r²SCAN+U predicts that brownmillerite Sr2FeScO5 (element: O) has an E_f(V_O) at the surface of 2.61 eV.

r²SCAN+U predicts that high-pressure δ-divanadium pentoxide (element: O, face: (1 0 0)) has an E_f(V_O) at the surface of 1.30 eV.

r²SCAN+U predicts that monoclinic yttrium nickelate in P21/c (element: O) has an E_f(V_O) at the surface of 1.09 eV.

r²SCAN+U predicts that orthorhombic Sr2FeCrO5 in Pmc21 (element: O) has an E_f(V_O) at the surface of 3.43 eV.